Computed values

[HSE06 on r2SCAN geometries] amorphous InGaZnO4 (a-InGaZnO4), Zn atom (bonded to 4 O; 2.34 Å from the defect) at an O vacancy holding one H (charge -1; as H on metal; the missing O was bonded to 1 In and 2 Ga; nearest metals Ga at 1.5 Å, Zn at 1.6 Å, Zn at 2.3 Å, Ga at 2.5 Å and Ga at 3.0 Å) (remark: such values missed their lab check; a learned potential made the glass; metals trap two of the electrons, and in HSE06 such forms are almost never as stable as charge +1; the sign means little, as η is near 1): ⁶⁷Zn quadrupolar coupling constant C_Q = 30.1 MHz